First-principles data

## Mg2Pd5Al (Pbam, No. 55), Pb_Mg defect, 1/8 substitution
DFT (r2SCAN) results
a-axis lattice constant: 5.473 Å
lattice parameter b: 10.70 Å
cell length c: 4.143 Å
average of the 12 shortest interatomic distances from the doping site: 2.861 Å
volume change per atom: 1.777 %

## Zr2CoGa3, thin (10-10)-oriented layer, roughly 9 angstroms thick, using the ordered phase's crystallographic axes
DFT-PBEsol results
a-axis lattice constant: 5.186 Å
lattice parameter b: 8.040 Å
average nearest-neighbor distance: 2.635 Å
vertical distance between the top and bottom atoms: 7.761 Å

## NaBiHf2O6 (C2/m, No. 12)
DFT (r2SCAN) results
a-axis lattice constant: 11.16 Å
lattice parameter b: 5.711 Å
cell length c: 5.609 Å

## Mg4LaIr2 (P42/mnm, No. 136)
DFT (r2SCAN) results
a-axis lattice constant: 8.360 Å
cell length c: 4.066 Å
ρ_calc: 7.253 g/cm^3
average nearest-neighbor distance: 2.743 Å
minimum distance between any two atoms: 2.693 Å

## PtNi3Al4 (I4/mmm)
DFT (r2SCAN) results
a-axis lattice constant: 4.111 Å
cell length c: 23.61 Å

## Bi2Ge3O9 (P63/m, No. 176), Ga_Ge defect, 1/6 substitution
DFT (r2SCAN) results
a-axis lattice constant: 6.937 Å
cell length c: 9.977 Å
average of the 4 shortest interatomic distances from the doping site: 1.831 Å
volume change per atom: -1.182 %

## Na3BrI2 (Immm, No. 71)
hybrid DFT (HSE06) results
a-axis lattice constant: 4.464 Å
lattice parameter b: 6.351 Å
cell length c: 13.45 Å
ρ_calc: 3.509 g/cm^3
average nearest-neighbor distance: 3.106 Å
minimum distance between any two atoms: 3.038 Å

## Ba2Au5Ag5 (Pmmm, No. 47), Cs_Ba defect (next to 12 Ag and 6 Au), 25% Cs substitution
DFT (r2SCAN) results
a-axis lattice constant: 4.542 Å
lattice parameter b: 5.815 Å
cell length c: 10.30 Å
average of the 18 shortest interatomic distances from the doping site: 3.640 Å
volume change per atom: 1.090 %

## rutile iridium oxide, Pb_Ir defect, 1/8 substitution
DFT (r2SCAN) results
a-axis lattice constant: 4.544 Å
cell length c: 3.202 Å
average of the 6 shortest interatomic distances from the doping site: 2.123 Å
volume change per atom: 3.825 %

## Cu2CdGeSeTe3 (Cm, No. 8)
hybrid DFT (HSE06) results
a-axis lattice constant: 8.601 Å
lattice parameter b: 8.646 Å
cell length c: 7.251 Å
ρ_calc: 5.861 g/cm^3
average nearest-neighbor distance: 2.525 Å
average bond length from Se to its 4 closest atoms: 2.502 Å

## ordered HgS0.25Se0.5Te0.25 (Pmm2, No. 25), As_Se defect, 1/8 substitution
DFT (r2SCAN) results
a-axis lattice constant: 4.374 Å
lattice parameter b: 8.777 Å
cell length c: 6.213 Å
average of the 4 shortest interatomic distances from the doping site: 2.556 Å
volume change per atom: -0.496 %

## TaVGa (Imma, No. 74)
DFT (r2SCAN) results
a-axis lattice constant: 4.941 Å
lattice parameter b: 5.054 Å
cell length c: 7.252 Å
ρ_calc: 11.06 g/cm^3
average nearest-neighbor distance: 2.639 Å
average bond length from Ga to its 6 closest atoms: 2.530 Å

## Y2Au3Ga4Al (C222, No. 21)
DFT (r2SCAN) results
a-axis lattice constant: 5.821 Å
lattice parameter b: 5.851 Å
cell length c: 11.28 Å

## Rb2Mg3GeP4 (C222, No. 21)
DFT (r2SCAN) results
a-axis lattice constant: 5.989 Å
lattice parameter b: 14.33 Å
cell length c: 5.993 Å

## Y3PdZn2 (P4/mmm, No. 123)
DFT (r2SCAN) results
a-axis lattice constant: 3.546 Å
cell length c: 10.57 Å
ρ_calc: 6.293 g/cm^3
average nearest-neighbor distance: 3.048 Å
minimum distance between any two atoms: 3.038 Å

## AgAl3As2Se2 (P-4m2, No. 115), P_Se defect, 1/8 substitution
DFT (r2SCAN) results
a-axis lattice constant: 3.975 Å
cell length c: 11.94 Å
average of the 4 shortest interatomic distances from the doping site: 2.364 Å
volume change per atom: -0.921 %